[DD-PBE0 on HSE06 geometries] hexagonal lanthanum oxide, vacancy–Sr complex (v_O–Sr_La), charge 0, spin 1/2, on the O site with 6 La at a mean 2.73 Å, about Cs symmetry, nucleus: La with 7 O at 2.35 to 2.73 Å, 3.82 Å from the atom with the most spin, mean of 2 alike (remark: the isotropic part lacks core polarization): ¹³⁹La Fermi contact hyperfine coupling = 11.2 MHz, anisotropic HF constant b of ¹³⁹La (defined by A∥ = a + 2b) = 0.19 MHz
[r2SCAN+rVV10] dual cation-doped m-Hf₀.₅Zr₀.₅O₂ (P21/c) with Al on 3.12% and Gd on 3.12% of cation sites and charge-compensating vacancies on 1.56% of O sites, stress-free, one quasi-random Hf15Zr15AlGdO63 cell: monoclinic cell angle = 99.3 deg, average volume per cation = 34.62 Å^3
[DD-r2SCAN] beta-gallium oxide, Se atom occupying an O lattice site, on the O site with 4 Ga neighbours at a mean 2.01 Å, net spin 1 μB at charge +5 and 0 μB at charge +4 (remark: it has rearranged away from the named sites; one charge is never the lowest (negative U); an unsure charge correction): (5+/4+) charge transition level above the VBM = 1.20 eV, (5+/4+) charge transition level below the CBM = 4.34 eV
[r2SCAN+rVV10] amorphous InGaZnO₄ with a surface OH density of 6.9 nm⁻², band of the O-H stretch of weakly hydrogen-bonded OH bonded to two Zn (one mode per cell) at the reacting site before the step O-HfCl3* + H2O → O-HfCl2(OH)* + HCl (earlier: HfCl4 binds at O-H and loses Cl as HCl), 1.2 nm² cell (remark: not checked against measurements; one small patch, and a learned potential made the glass; other bonds also changed, which the equation doesn't show): absolute IR intensity A per cell (E-field perpendicular to the surface) = 26 km/mol
[r²SCAN] dimolybdenum carbide (Pbcn), Sᵢ diffusion, at rest S takes a site of C and pushes that atom out, at the highest saddle for diffusion along [001], S next to 5 Mo and 2 C, host Mo displaced off the lattice sites: lower local-mode energy ħω_⊥ of sulfur transverse to the path (frozen host) = 40 meV, higher vibrational energy ħω of S perpendicular to the migration path (host atoms fixed) = 76 meV
[r2SCAN+rVV10 with HSE06 band edges] rock-salt lead selenide (Fm3̄m), N interstitial (remark: a lower state may be missing; this method missed its lab check): maximum stable charge state, q_max = 0.00 e, lowest stable charge state = -1 e
[r2SCAN ΔSCF] amorphous In-Zn oxide (In:Zn = 1:3), In atom (with a share of the trapped electrons; neighbours O at 2.14, 2.15, 2.26 and 2.42 Å; nearest metal In at 2.84 Å; 2.02 Å from the defect) at an O vacancy holding one H (charge -1; as H on metal; the missing O was bonded to 3 In and 1 Zn; nearest metals In at 1.6 Å, In at 2.0 Å, Zn at 2.3 Å, In at 2.7 Å and In at 3.6 Å) (remark: not checked against measurements; a learned potential made the glass; it may ionize in a larger cell; metals trap two of the electrons, and in HSE06 such forms are almost never as stable as charge +1; without the cell's charged background, about 0.2 eV higher per unit of positive charge): In 3d XPS binding energy shift vs. the mean over In atoms in the defect-free film = -0.56 eV
[r2SCAN + T-matrix] wurtzite zinc oxide (P6₃mc), Er atom occupying a Zn lattice site, charge +1 (remark: not checked against measurements; the defect's scattering is probably a little low; a charged defect's resonance can depend on the cell's size): frequency of the lowest phonon-scattering resonance, sharp or broad, determined from scattering phase shifts = 1.3 THz